At the scalar-relativistic CCSD(T) level, a neutral Cr atom interacting with a neutral Rh atom in vacuum (vs. E_cm, classical scattering on the repulsive part of V(r), lowest state found) (remark: not checked against measurements; less sure, as one determinant describes the pair poorly) shows a momentum-transfer cross section at 100 eV of 3.66 Å², a momentum-transfer cross section at 300 eV of 2.38 Å², a momentum-transfer cross section at 1000 eV of 1.36 Å² and a momentum-transfer cross section at 3000 eV of 0.717 Å².
According to scalar-relativistic MP2, a neutral H atom interacting with a neutral S atom in vacuum (vs. E_cm, classical scattering on the repulsive part of V(r), lowest state found) (remark: not checked against measurements) has a momentum-transfer cross section at 100 eV of 0.737 Å², a momentum-transfer cross section at 300 eV of 0.285 Å², a momentum-transfer cross section at 1000 eV of 0.0786 Å² and a momentum-transfer cross section at 3000 eV of 0.0201 Å².
According to scalar-relativistic CCSD(T), a neutral Sc atom interacting with a neutral Au atom in vacuum (vs. E_cm, classical scattering on the repulsive part of V(r), lowest state found) (remark: not checked against measurements) has a momentum-transfer cross section at 100 eV of 4.38 Å².
At the scalar-relativistic Hartree-Fock level, a neutral Rb atom interacting with a neutral La atom in vacuum (vs. E_cm, classical scattering on the repulsive part of V(r), lowest state found) (remark: not checked against measurements) shows a momentum-transfer cross section at 100 eV of 6.16 Å², a momentum-transfer cross section at 300 eV of 3.66 Å², a momentum-transfer cross section at 1000 eV of 1.90 Å² and a momentum-transfer cross section at 3000 eV of 1.00 Å².
According to scalar-relativistic CCSD(T), a neutral F atom interacting with a neutral Mg atom in vacuum (vs. E_cm, classical scattering on the repulsive part of V(r), lowest state found) (remark: not checked against measurements) has a momentum-transfer cross section at 100 eV of 2.11 Å², a momentum-transfer cross section at 300 eV of 1.02 Å², a momentum-transfer cross section at 1000 eV of 0.431 Å² and a momentum-transfer cross section at 3000 eV of 0.169 Å².
According to scalar-relativistic Hartree-Fock, an isolated pair of neutral Ge and Hf atoms (lowest electronic state found, classical scattering by the repulsive part of the potential, by centre-of-mass energy) (remark: not checked against measurements) has a momentum-transfer cross section at 100 eV of 4.64 Å², a momentum-transfer cross section at 300 eV of 2.93 Å², a momentum-transfer cross section at 1000 eV of 1.65 Å² and a momentum-transfer cross section at 3000 eV of 0.927 Å².
At the scalar-relativistic CCSD(T) level, a neutral Na atom interacting with a neutral Co atom in vacuum (vs. E_cm, classical scattering on the repulsive part of V(r), lowest state found) (remark: not checked against measurements; less sure, as one determinant describes the pair poorly) shows a momentum-transfer cross section at 3000 eV of 0.331 Å².
According to scalar-relativistic LDA, a neutral Mn atom interacting with a neutral Kr atom in vacuum (vs. E_cm, classical scattering on the repulsive part of V(r), lowest state found) (remark: not checked against measurements) has a momentum-transfer cross section at 100 eV of 3.88 Å², a momentum-transfer cross section at 300 eV of 2.39 Å², a momentum-transfer cross section at 1000 eV of 1.28 Å² and a momentum-transfer cross section at 3000 eV of 0.636 Å².
According to scalar-relativistic MP2, an isolated pair of neutral Br and Te atoms (lowest electronic state found, classical scattering by the repulsive part of the potential, by centre-of-mass energy) (remark: not checked against measurements) has a momentum-transfer cross section at 100 eV of 5.21 Å² and a momentum-transfer cross section at 300 eV of 3.24 Å².
According to scalar-relativistic MP2, a neutral Ag atom interacting with a neutral Tl atom in vacuum (vs. E_cm, classical scattering on the repulsive part of V(r), lowest state found) (remark: not checked against measurements) has a momentum-transfer cross section at 100 eV of 5.81 Å² and a momentum-transfer cross section at 300 eV of 3.81 Å².
At the scalar-relativistic CCSD(T) level, a neutral Pd atom interacting with a neutral Re atom in vacuum (vs. E_cm, classical scattering on the repulsive part of V(r), lowest state found) (remark: not checked against measurements; less sure, as one determinant describes the pair poorly) shows a momentum-transfer cross section at 100 eV of 4.97 Å².
According to scalar-relativistic PBE0, a neutral O atom interacting with a neutral Ba atom in vacuum (vs. E_cm, classical scattering on the repulsive part of V(r), lowest state found) (remark: not checked against measurements) has a momentum-transfer cross section at 100 eV of 3.09 Å², a momentum-transfer cross section at 300 eV of 1.93 Å², a momentum-transfer cross section at 1000 eV of 0.936 Å² and a momentum-transfer cross section at 3000 eV of 0.430 Å².
At the scalar-relativistic r²SCAN level, a neutral Be atom interacting with a neutral F atom in vacuum (vs. E_cm, classical scattering on the repulsive part of V(r), lowest state found) (remark: not checked against measurements) shows a momentum-transfer cross section at 100 eV of 1.15 Å², a momentum-transfer cross section at 300 eV of 0.527 Å², a momentum-transfer cross section at 1000 eV of 0.177 Å² and a momentum-transfer cross section at 3000 eV of 0.0559 Å².
At the scalar-relativistic PBE0 level, a neutral Sr atom interacting with a neutral Rh atom in vacuum (vs. E_cm, classical scattering on the repulsive part of V(r), lowest state found) (remark: not checked against measurements) shows a momentum-transfer cross section at 100 eV of 4.53 Å², a momentum-transfer cross section at 300 eV of 3.00 Å², a momentum-transfer cross section at 1000 eV of 1.72 Å² and a momentum-transfer cross section at 3000 eV of 0.900 Å².
According to scalar-relativistic r²SCAN, a neutral Al atom interacting with a neutral Hg atom in vacuum (vs. E_cm, classical scattering on the repulsive part of V(r), lowest state found) (remark: not checked against measurements) has a momentum-transfer cross section at 100 eV of 4.09 Å², a momentum-transfer cross section at 300 eV of 2.52 Å², a momentum-transfer cross section at 1000 eV of 1.30 Å² and a momentum-transfer cross section at 3000 eV of 0.652 Å².
At the scalar-relativistic PBE0 level, a neutral He atom interacting with a neutral Lu atom in vacuum (vs. E_cm, classical scattering on the repulsive part of V(r), lowest state found) (remark: not checked against measurements) shows a momentum-transfer cross section at 100 eV of 1.72 Å², a momentum-transfer cross section at 300 eV of 0.880 Å², a momentum-transfer cross section at 1000 eV of 0.377 Å² and a momentum-transfer cross section at 3000 eV of 0.153 Å².
At the scalar-relativistic LDA level, a neutral V atom interacting with a neutral Hf atom in vacuum (vs. E_cm, classical scattering on the repulsive part of V(r), lowest state found) (remark: not checked against measurements) shows a momentum-transfer cross section at 100 eV of 3.84 Å², a momentum-transfer cross section at 300 eV of 2.52 Å², a momentum-transfer cross section at 1000 eV of 1.46 Å² and a momentum-transfer cross section at 3000 eV of 0.791 Å².
According to scalar-relativistic Hartree-Fock, a neutral O atom interacting with a neutral Si atom in vacuum (vs. E_cm, classical scattering on the repulsive part of V(r), lowest state found) (remark: not checked against measurements) has a momentum-transfer cross section at 100 eV of 2.06 Å², a momentum-transfer cross section at 300 eV of 1.07 Å², a momentum-transfer cross section at 1000 eV of 0.444 Å² and a momentum-transfer cross section at 3000 eV of 0.175 Å².
At the scalar-relativistic ωB97M-V level, an isolated pair of neutral Ne and Hf atoms (lowest electronic state found, classical scattering by the repulsive part of the potential, by centre-of-mass energy) (remark: not checked against measurements) shows a momentum-transfer cross section at 100 eV of 3.26 Å², a momentum-transfer cross section at 300 eV of 1.93 Å², a momentum-transfer cross section at 1000 eV of 1.02 Å² and a momentum-transfer cross section at 3000 eV of 0.504 Å².
According to scalar-relativistic ωB97M-V, a neutral Nb atom interacting with a neutral Rh atom in vacuum (vs. E_cm, classical scattering on the repulsive part of V(r), lowest state found) (remark: not checked against measurements) has a momentum-transfer cross section at 100 eV of 4.43 Å², a momentum-transfer cross section at 300 eV of 2.98 Å², a momentum-transfer cross section at 1000 eV of 1.76 Å² and a momentum-transfer cross section at 3000 eV of 0.942 Å².
At the scalar-relativistic PBE0 level, a single gas-phase pair of neutral Cs atoms (vs. E_cm, classical scattering on the repulsive part of V(r), lowest state found) (remark: not checked against measurements) shows a momentum-transfer cross section at 100 eV of 7.19 Å², a momentum-transfer cross section at 300 eV of 4.23 Å², a momentum-transfer cross section at 1000 eV of 2.22 Å² and a momentum-transfer cross section at 3000 eV of 1.16 Å².
According to scalar-relativistic MP2, a neutral Al atom interacting with a neutral Re atom in vacuum (vs. E_cm, classical scattering on the repulsive part of V(r), lowest state found) (remark: not checked against measurements) has a momentum-transfer cross section at 100 eV of 3.91 Å².
At the scalar-relativistic PBE0 level, a neutral Cl atom interacting with a neutral Sr atom in vacuum (vs. E_cm, classical scattering on the repulsive part of V(r), lowest state found) (remark: not checked against measurements) shows a momentum-transfer cross section at 100 eV of 4.25 Å², a momentum-transfer cross section at 300 eV of 2.47 Å², a momentum-transfer cross section at 1000 eV of 1.18 Å² and a momentum-transfer cross section at 3000 eV of 0.561 Å².
At the scalar-relativistic CCSD(T) level, an isolated pair of neutral Al and Ir atoms (lowest electronic state found, classical scattering by the repulsive part of the potential, by centre-of-mass energy) (remark: not checked against measurements) shows a momentum-transfer cross section at 100 eV of 3.86 Å² and a momentum-transfer cross section at 300 eV of 2.39 Å².
According to scalar-relativistic CCSD(T), an isolated pair of neutral Nb and Sn atoms (lowest electronic state found, classical scattering by the repulsive part of the potential, by centre-of-mass energy) (remark: not checked against measurements) has a momentum-transfer cross section at 100 eV of 5.36 Å².
At the scalar-relativistic MP2 level, an isolated pair of neutral Mn and Pd atoms (lowest electronic state found, classical scattering by the repulsive part of the potential, by centre-of-mass energy) (remark: not checked against measurements; less sure, as one determinant describes the pair poorly; far from CCSD(T), as second order isn't enough) shows a momentum-transfer cross section at 100 eV of 3.80 Å², a momentum-transfer cross section at 300 eV of 2.43 Å², a momentum-transfer cross section at 1000 eV of 1.38 Å² and a momentum-transfer cross section at 3000 eV of 0.736 Å².
At the scalar-relativistic PBE0 level, an isolated pair of neutral H and Mg atoms (lowest electronic state found, classical scattering by the repulsive part of the potential, by centre-of-mass energy) (remark: not checked against measurements) shows a momentum-transfer cross section at 100 eV of 0.562 Å², a momentum-transfer cross section at 300 eV of 0.204 Å² and a momentum-transfer cross section at 1000 eV of 0.0578 Å².
According to scalar-relativistic CCSD(T), a neutral O atom interacting with a neutral La atom in vacuum (vs. E_cm, classical scattering on the repulsive part of V(r), lowest state found) (remark: not checked against measurements; a point of its curve is missing) has a momentum-transfer cross section at 1000 eV of 0.936 Å².
At the scalar-relativistic LDA level, a neutral Co atom interacting with a neutral La atom in vacuum (vs. E_cm, classical scattering on the repulsive part of V(r), lowest state found) (remark: not checked against measurements) shows a momentum-transfer cross section at 100 eV of 3.88 Å², a momentum-transfer cross section at 300 eV of 2.62 Å², a momentum-transfer cross section at 1000 eV of 1.52 Å² and a momentum-transfer cross section at 3000 eV of 0.814 Å².
According to scalar-relativistic r²SCAN, an isolated pair of neutral Co and Sb atoms (lowest electronic state found, classical scattering by the repulsive part of the potential, by centre-of-mass energy) (remark: not checked against measurements) has a momentum-transfer cross section at 100 eV of 4.37 Å², a momentum-transfer cross section at 300 eV of 2.78 Å², a momentum-transfer cross section at 1000 eV of 1.49 Å² and a momentum-transfer cross section at 3000 eV of 0.795 Å².
According to scalar-relativistic Hartree-Fock, an isolated pair of neutral Ar and Cd atoms (lowest electronic state found, classical scattering by the repulsive part of the potential, by centre-of-mass energy) (remark: not checked against measurements) has a momentum-transfer cross section at 100 eV of 4.32 Å², a momentum-transfer cross section at 300 eV of 2.53 Å² and a momentum-transfer cross section at 1000 eV of 1.35 Å².
According to scalar-relativistic PBE0, a neutral Fe atom interacting with a neutral La atom in vacuum (vs. E_cm, classical scattering on the repulsive part of V(r), lowest state found) (remark: not checked against measurements) has a momentum-transfer cross section at 100 eV of 3.96 Å², a momentum-transfer cross section at 300 eV of 2.64 Å², a momentum-transfer cross section at 1000 eV of 1.51 Å² and a momentum-transfer cross section at 3000 eV of 0.804 Å².